Simulation summary

Crystal & Case & Functional & Result \\
\hline
intermediate in the aqueous cleavage of the Ge-O bond of Ge(GeH3)3-OGeH3 (a cluster model of germanium's native oxide) by H3PO4 & 3 further explicit waters, etchant at 1 mol/L, associative path; at this point: adduct & B3LYP-D4/C-PCM & internuclear distance of the scissile Ge–O bond to the leaving group 2.442 Å \\
the intermediate in the aqueous cleavage of the Ge-O bond of Ge(GeH3)(OH)2-OGeH3 (a cluster model of germanium's native oxide) by F⁻ & 3 further explicit waters, etchant at 1 mol/L, associative path; at this point: adduct & B3LYP-D4/C-PCM & internuclear distance of the scissile Ge–O bond to the leaving group 1.907 Å; new Ge–F bond length 1.979 Å; entering group–reaction centre–leaving group bond angle 175 deg \\
first intermediate in Ge–O bond rupture by aqueous HF2⁻ attack on a GeH(SiH3)2–OH cluster representing SiGe & 3 further explicit waters, etchant at 1 mol/L, associative path; at this point: adduct & B3LYP-D4/C-PCM & internuclear distance of the scissile Ge–O bond to the leaving group 1.968 Å; new Ge–F bond length 2.290 Å; entering group–reaction centre–leaving group bond angle 178 deg \\
TS1 structure for attack of H3PO4 on Ge(OH)3-OGe(OH)3 (a molecular model of GeO2) leading to Ge–O cleavage in water & 1 further explicit water, etchant at 1 mol/L, associative path; at this point: Ge-O forms and H transfer & B3LYP-D4/C-PCM & internuclear distance of the scissile Ge–O bond to the leaving group 1.811 Å; magnitude of the imaginary vibrational frequency 266 cm-1; germanium–oxygen separation along the forming bond 2.134 Å; entering group–reaction centre–leaving group angle 85 deg \\
the first intermediate in the aqueous cleavage of the Ge-O bond of Ge(OH)3-OGe(OH)3 (a cluster model of GeO2) by water & 2 further explicit waters, in pure water, associative path; at this point: adduct & B3LYP-D4/C-PCM & internuclear distance of the scissile Ge–O bond to the leaving group 1.791 Å \\
first transition state in the aqueous cleavage of the Ge-O bond of Ge(OH)3-OSiH3 (a cluster model of SiGe's oxide) by HF & 1 further explicit water, etchant at 1 mol/L, associative path; at this point: Ge-F forms and 2 H transfers & B3LYP-D4/C-PCM & internuclear distance of the scissile Ge–O bond to the leaving group 1.806 Å; magnitude of the imaginary vibrational frequency 170 cm-1; germanium–fluorine separation along the forming bond 2.224 Å; entering group–reaction centre–leaving group angle 179 deg \\
the second transition state in the aqueous cleavage of the Ge-O bond of Ge(OH)3-OGe(OH)3 (a cluster model of GeO2) by F⁻ & 2 further explicit waters, etchant at 1 mol/L, associative path; at this point: Ge-O breaks & B3LYP-D4/C-PCM & internuclear distance of the scissile Ge–O bond to the leaving group 2.681 Å; magnitude of the imaginary vibrational frequency 97 cm-1 \\
first intermediate in the aqueous cleavage of the Ge-O bond of Ge(OH)3-OSiH3 (a cluster model of SiGe's oxide) by OH⁻ & 6 further explicit waters, etchant at 1 mol/L, associative path; at this point: adduct & B3LYP-D4/C-PCM & internuclear distance of the scissile Ge–O bond to the leaving group 1.834 Å \\